PET-MAD-S 1.6 (machine-learned potential) gives Pb6S5 (C2/m) (remark: without LO-TO splitting) a highest Γ-point phonon frequency of 224 cm⁻¹.

MACE-MPA-0 (machine-learned potential) gives Ir2Ti2Ca (I4/mmm) (remark: without LO-TO splitting) a highest Γ-point phonon frequency of 254 cm⁻¹.

PET-OMat-S (machine-learned potential) predicts that Sn3Pt2Sc3 (P-62m) (remark: without LO-TO splitting) has a highest Γ-point phonon frequency of 228 cm⁻¹.

PBEsol predicts that Zn2RuTi3 (P4/mmm) (remark: without LO-TO splitting) has a highest Γ-point phonon frequency of 308 cm⁻¹.

PBEsol gives Co2MoTi3 (P4/mmm) (remark: without LO-TO splitting) a highest Γ-point phonon frequency of 328 cm⁻¹.

PET-OMat-S (machine-learned potential) gives NbCa2N3 (C2/c) (remark: without LO-TO splitting) a highest Γ-point phonon frequency of 720 cm⁻¹.

MACE-MPA-0 (machine-learned potential) gives Ir3Ti4 (P-1) (remark: doubtful; without LO-TO splitting) a highest Γ-point phonon frequency of 275 cm⁻¹.

PBEsol predicts that CuIr (C2/m) (remark: without LO-TO splitting) has a highest Γ-point phonon frequency of 252 cm⁻¹.

PET-OMAD-S (machine-learned potential) gives Al4Ti2Hf (I4/mmm) (remark: without LO-TO splitting) a highest Γ-point phonon frequency of 401 cm⁻¹.

MACE-MPA-0 (machine-learned potential) gives Hf2La2O5Se2 (I4/mmm) (remark: without LO-TO splitting) a highest Γ-point phonon frequency of 831 cm⁻¹.

SevenNet-0 (machine-learned potential) gives BiCs2F6 (Fm-3m) (remark: without LO-TO splitting) a highest Γ-point phonon frequency of 444 cm⁻¹.

PET-OMat-S (machine-learned potential) predicts that PtRh3Mn (P2_1/m) (remark: not the ground state; without LO-TO splitting) has a highest Γ-point phonon frequency of 243 cm⁻¹.

PBEsol gives AuTi6As2 (P-62m) (remark: without LO-TO splitting) a highest Γ-point phonon frequency of 314 cm⁻¹.

MACE-MPA-0 (machine-learned potential) gives Co4Pt3Pd2Ni (P4/mmm) (remark: without LO-TO splitting) a highest Γ-point phonon frequency of 213 cm⁻¹.

PET-OMat-S (machine-learned potential) predicts that Mg3PdZn (C2/m) (remark: without LO-TO splitting) has a highest Γ-point phonon frequency of 316 cm⁻¹.

r²SCAN gives CoTi6S2 (P-62m) (remark: without LO-TO splitting) a highest Γ-point phonon frequency of 352 cm⁻¹.

PET-OMat-S (machine-learned potential) gives Hf4MgN5 (I4/m) (remark: without LO-TO splitting) a highest Γ-point phonon frequency of 542 cm⁻¹.

MACE-MPA-0+D3(BJ) (machine-learned potential) gives ZnSi2O5 (Cmcm) (remark: without LO-TO splitting) a highest Γ-point phonon frequency of 902 cm⁻¹.

MEAM (force field) predicts that Pt5Fe4 (I4/mmm) (remark: without LO-TO splitting) has a highest Γ-point phonon frequency of 211 cm⁻¹.

PBEsol predicts that Ni3Co (P4/mmm) (remark: without LO-TO splitting) has a highest Γ-point phonon frequency of 300 cm⁻¹.

PBEsol gives CuNi2Zr (I4/mmm) (remark: without LO-TO splitting) a highest Γ-point phonon frequency of 241 cm⁻¹.

PBEsol gives WCaRa2O6 (Fm-3m) (remark: without LO-TO splitting) a highest Γ-point phonon frequency of 810 cm⁻¹.

PBEsol predicts that Zn3NiPt (C2/c) (remark: without LO-TO splitting) has a highest Γ-point phonon frequency of 239 cm⁻¹.

MACE-MPA-0 (machine-learned potential) predicts that CuSc2Ge2 (C2/m) (remark: without LO-TO splitting) has a highest Γ-point phonon frequency of 244 cm⁻¹.

PBEsol predicts that aluminium niobate (I4_1md) (remark: without LO-TO splitting) has a highest Γ-point phonon frequency of 847 cm⁻¹.

PET-OMat-S (machine-learned potential) predicts that Na3SbCo2O6 (C2/m) (remark: without LO-TO splitting) has a highest Γ-point phonon frequency of 579 cm⁻¹.

PET-OMAD-S (machine-learned potential) gives silver antimony sulfide (P2/c) (remark: without LO-TO splitting) a highest Γ-point phonon frequency of 242 cm⁻¹.

PBEsol gives Sn2Ni2Cu3Ag (R-3m) (remark: without LO-TO splitting) a highest Γ-point phonon frequency of 217 cm⁻¹.

PBEsol predicts that BSi2P (I-42d) (remark: without LO-TO splitting) has a highest Γ-point phonon frequency of 763 cm⁻¹.

EAM (force field) gives Ni4Pd3Co2 (C2/m) (remark: without LO-TO splitting) a highest Γ-point phonon frequency of 255 cm⁻¹.

PET-OMat-S (machine-learned potential) gives Nb3Ge2 (P4/mbm) (remark: without LO-TO splitting) a highest Γ-point phonon frequency of 276 cm⁻¹.

PBEsol gives MgKSbCl6 (P312) (remark: without LO-TO splitting) a highest Γ-point phonon frequency of 292 cm⁻¹.